Calculated properties

At the GGA-PBE level, the monoclinic Ti6CN5(100) surface (C2/m) (13.6 Å thin film) shows a γ_surf of 2.54 J/m^2.

At the GGA-PBE level, the (001) surface of FeNiSi2 (P21) (4.5 Å film) (remark: doubtful) shows a γ_surf of 1.56 J/m^2.

At the CHGNet 0.3.0 (machine-learned potential) level, the orthorhombic NbPS(001) surface (Immm) (18.0 Å thin film) shows a γ_surf of 0.97 J/m^2.

According to PW91, the (001) facet of titanium dioxide(B) (18.8 Å thin film) (remark: doubtful: it includes the strain energy of another functional's geometry) has a γ_surf of 0.45 J/m^2. Experimentally, TiO2 (rutile, P42/mnm) has a mean surface energy of 2.2 J/m² (calorimetry).

According to GGA-PBE, the (010) surface of VWSi4 (Cmmm) (11.7 Å film) (remark: doubtful: it includes the strain energy of another functional's geometry) has a γ_surf of 2.36 J/m^2.

According to GGA-PBEsol, the orthorhombic platinum silicide(001) surface (Pnma) (11.8 Å thin film) has a γ_surf of 1.71 J/m^2.

At the PBE+U level, the tetragonal rutile vanadium dioxide(001) surface (7.1 Å thin film) (remark: doubtful: it includes the strain energy of another functional's geometry) shows a γ_surf of 0.91 J/m^2.

At the GGA-PBEsol level, the rhombohedral ordered Ga0.8Al0.2Sb(11-20) surface (R3m) (4.3 Å thin film) shows a γ_surf of 0.48 J/m^2.

At the SevenNet-l3i5 (machine-learned potential) level, the (010) surface of ZrTa (Cmmm) (7.2 Å film) shows a γ_surf of 1.08 J/m^2.

At the GGA-PBE level, the tetragonal Fe4Co(110) surface (I4/m) (4.5 Å thin film) shows a γ_surf of 2.62 J/m^2.

At the MACE-MPA-0 (machine-learned potential) level, the rhombohedral GaAlNAs(11-20) surface (R3m) (5.4 Å thin film) shows a γ_surf of 0.50 J/m^2.

At the GGA-PBE level, the h-tungsten trioxide(11-20) surface (P6/mmm) (8.6 Å thin film) (remark: doubtful: it includes the strain energy of another functional's geometry) shows a γ_surf of 1.21 J/m^2.